otherwise H-covered Si(001)-2×1, band of the rock of GeH3 bonded to Si (mixed with the rock of GeH3 bonded to Ge; motion of the slab's own bonds; 2 modes per cell) at the reacting site after the step Ge2H6(g) → GeH3* + GeH3* (at the two atoms of one dimer (bare Si and bare Ge)), 2.4 nm² cell | rev-vdW-DF2 (remark: the product may have lower forms) | intensity-weighted centroid of the harmonic frequencies 455 cm^-1